Calculated properties

1. Ti$_2$Rh$_2$In$_3$ [R$\bar{3}$m, No. 166]: r2SCAN interband ε2 (0.5 eV) 23, interband ε2 (0.75 eV) 21, interband ε2 (1 eV) 22, interband ε2 (1.25 eV) 24, interband ε2 (1.5 eV) 32, interband ε2 (2 eV) 18
2. Be$_2$Cm$_2$GeO$_7$ [P$\bar{4}$2$_1$m, No. 113]: HSE06 theoretical least direct gap 5.45 eV, theoretical band gap with spin-orbit coupling 4.72 eV
3. Ca2Pt2ZnAl [Ibam]: r2SCAN electrons per atom (filled shells, Pt 5d) 9.4, band centre from the Fermi level (filled shells, Pt 5d) -3.46 eV, electrons per atom (filled shells, Zn 3d) 10, band centre from the Fermi level (filled shells, Zn 3d) -7.43 eV, electrons per atom (filled shells, Al 3p) 2.4, band centre from the Fermi level (filled shells, Al 3p) -3.91 eV
4. Y$_2$O$_3$ [R$\bar{3}$c, No. 167]: HSE06 theoretical band gap 6.0 eV [measured: Y2O3 (Ia-3): band gap 5.6 eV (approximate value)]